formula & system & theory & remark & reactant adsorption energy (negative if bound) [eV] & E_rxn (non-interacting reactants to non-interacting products) [eV] & ΔE from infinitely separated reactants to infinitely separated products for the best of the sites tested [eV] & reaction energy from isolated reactants to adsorbed products (before desorption) [eV] & volatile by-product desorption energy [eV] \\
\hline
α-cristobalite SiO2(101) with 4.9 single silanols per nm² & reaction O-Ta(OEt)4* + H2O → O-Ta(OH)(OEt)3* + EtOH (co-reactant's ligand exchange; following O-H* + Ta(OEt)5 → O-Ta(OEt)4* + EtOH; the grafted Ta is bonded to one O and one OH of the surface), 1.63 nm² cell & r2SCAN+rVV10 & not checked against measurements & -0.90 & 0.67 & 0.09 & -0.61 & 1.28 \\